First-principles data

| Crystal | Space group | Method | Remark | ΔH_mix relative to Pt₂S₂SeTe (Cm) and Sn₂S₂SeTe (Cm) [meV atom⁻¹] |
|---|---|---|---|---|
| PtSnS₂SeTe | Cm, #8 | LDA | doubtful: it includes the strain energy of another functional's geometry | -34.18 |